Simulation summary

Hf2TiSe6 (space group No. 164), biaxially strained by +0.8% in the (11-20) plane
functional: PBE+D3(BJ)
remark: doubtful
N(E) within ~0.2 eV of EF: 0.142 states/eV per atom

AlCu (space group No. 221), at 2 gigapascals
functional: optB86b-vdW
N(E) within ~0.2 eV of EF: 0.325 states/eV per atom

ZrPt2Se6 (space group No. 164), -1% [1-100] uniaxial strain
functional: PBE+D3(BJ)
N(E) within ~0.2 eV of EF: 0.147 states/eV per atom
E_strain: 0.802 meV per atom
uniaxial stress (+ tensile, − compressive): -1.202 GPa

Cr2NbMoN4 (space group P3m1), +0.5% biaxial strain in the (0001) plane
functional: PBEsol
N(E) within ~0.2 eV of EF: 0.499 states/eV per atom
E_strain: 0.964 meV per atom
mean in-plane stress σ∥ (positive = tensile): 3.545 GPa

PdAu3Sn (space group No. 156)
functional: revTPSS
N(E) within ~0.2 eV of EF: 0.415 states/eV per atom

BaRu2P2 (space group I4/mmm)
functional: AM05
N(E) within ~0.2 eV of EF: 0.324 states/eV per atom

RhCuAl4 (space group No. 65), at 15 gigapascals
functional: PW91
N(E) within ~0.2 eV of EF: 0.378 states/eV per atom

TiMoS4 (space group No. 187), biaxially strained by +3% in the (0001) plane
functional: r2SCAN+D3(BJ)
remark: doubtful
N(E) within ~0.2 eV of EF: 0.195 states/eV per atom

CrMoCN (space group No. 160)
functional: RPBE
N(E) within ~0.2 eV of EF: 0.398 states/eV per atom
average electron speed at the Fermi level: 3.401 10⁵ m/s
electron spin polarization in an energy window around EF: -12.13 %
maximum local spin moment: 1.563 Bohr magnetons

HfTiSi2 (space group No. 26)
functional: PBE
N(E) within ~0.2 eV of EF: 0.280 states/eV per atom

Al
functional: r2SCAN
N(E) within ~0.2 eV of EF: 0.366 states/eV per atom
average electron speed at the Fermi level: 14.92 10⁵ m/s

NbPI (space group No. 156)
functional: PBE+D3(BJ)
N(E) within ~0.2 eV of EF: 0.988 states/eV per atom
average electron speed at the Fermi level: 3.015 10⁵ m/s

Co2PF (space group No. 166), at 6 gigapascals
functional: PBE
N(E) within ~0.2 eV of EF: 0.688 states/eV per atom
average electron speed at the Fermi level: 2.703 10⁵ m/s

Ga4Sb3P (space group P-43m)
functional: PBE
N(E) within ~0.2 eV of EF: 0.020 states/eV per atom

Pb2NCl (space group No. 166)
functional: r2SCAN+rVV10
N(E) within ~0.2 eV of EF: 0.089 states/eV per atom

SnGe2C (space group No. 160)
functional: PBEsol
N(E) within ~0.2 eV of EF: 0.083 states/eV per atom